Simulation summary

CdZn2Te3 (space group Cc, #9), (010) surface, CdZnTe-terminated, with Te beneath / r²SCAN+rVV10 / outer atoms move out from slab middle (Cd): -0.55 Å / outer atoms move out from slab middle (Zn): -0.59 Å / outer atoms move out from slab middle (Te): 0.18 Å
LaCo2As2 (space group I4/mmm, #139), (103) surface, Co-terminated, with As beneath / r2SCAN / outer atoms move out from slab middle (Co): -0.54 Å
VIrSi (space group Pnma, #62), (001) surface, V-terminated, with Si beneath / r2SCAN / outer atoms move out from slab middle (V): -0.21 Å
magnesium tetraborate (MgB4O7) (space group Cmcm, #63), (110) surface, BO-terminated, with 3 O beneath / r2SCAN / outer atoms move out from slab middle (O): -0.03 Å / outer atoms move out from slab middle (B): -0.34 Å
Y10Ge3Sb3 (space group P-62m, #189), (10-11) surface, terminated by half a plane of YGe, with Y beneath / r2SCAN / outer atoms move out from slab middle (Ge): -0.21 Å / outer atoms move out from slab middle (Y): -0.37 Å
Ni7PtSi8 (space group P-1, #2), (010) surface, Ni-terminated, with Si, Ni and Si beneath / r2SCAN / outer atoms move out from slab middle (Ni): -0.14 Å
SrAu3Ge (space group P4/nmm, #129), (201) surface, Ge-terminated, with Au beneath / r2SCAN / outer atoms move out from slab middle (Ge): 0.01 Å
BaMgGe (space group P4/nmm, #129), (100) surface, terminated by half a plane of BaMgGe, with BaMgGe beneath / r2SCAN / outer atoms move out from slab middle (Mg): -0.21 Å / outer atoms move out from slab middle (Ba): -0.04 Å / outer atoms move out from slab middle (Ge): -0.27 Å
Ag2RhF5 (space group Cmcm, #63), (010) surface, terminated by 2 F, with 2 Ag beneath / r2SCAN / outer atoms move out from slab middle (F): -0.01 Å
ZrCuSiAs-type LaZnAsO, (101) surface, La-terminated, with ZnO beneath / r2SCAN / outer atoms move out from slab middle (La): -0.18 Å
La2AgSi2 (space group C2/m, #12), (20-1) surface, Si-terminated, with La beneath / r2SCAN / outer atoms move out from slab middle (Si): -0.52 Å
Sc6GeTe3Se2 (space group C2/m, #12), (010) surface, Sc2TeSe-terminated, with Sc2GeTe beneath / r2SCAN / outer atoms move out from slab middle (Sc): -0.23 Å / outer atoms move out from slab middle (Se): 0.04 Å / outer atoms move out from slab middle (Te): 0.21 Å
ZrCrSi (space group Pnma, #62), (100) surface, Zr-terminated, with Cr beneath / r2SCAN / outer atoms move out from slab middle (Zr): -0.27 Å
GaAl2P3 (space group Cc, #9), (010) surface, GaAlP2-terminated, with Al2P2 beneath / r2SCAN / outer atoms move out from slab middle (P): 0.16 Å / outer atoms move out from slab middle (Al): -0.44 Å / outer atoms move out from slab middle (Ga): -0.44 Å
ErTiGe (space group P4/nmm, #129), (100) surface, ErTiGe-terminated, with ErTiGe beneath / r2SCAN / outer atoms move out from slab middle (Er): -0.03 Å / outer atoms move out from slab middle (Ti): -0.10 Å / outer atoms move out from slab middle (Ge): -0.12 Å
Sc4SbTe4 (space group C2/m, #12), (31-2) surface, Sc4SbTe4-terminated, with Sc4SbTe4 beneath / r²SCAN+rVV10 / outer atoms move out from slab middle (Sc): -0.20 Å / outer atoms move out from slab middle (Sb): 0.16 Å